Calculated properties

- monoclinic Li2PdF4 (P21/c): r2SCAN+rVV10 electron effective mass in the lightest direction 1.11 mₑ, DOS effective mass of electrons m_de 5.42 mₑ, splitting between the lowest and next conduction bands at the conduction band minimum 0.31 eV, minimum CB to CB+1 separation ΔE_min around the CBM 0.13 eV, minimum eigenvalue of the hole effective-mass tensor 0.50 mₑ, effective hole mass m_h* along the direction of largest mass 24.91 mₑ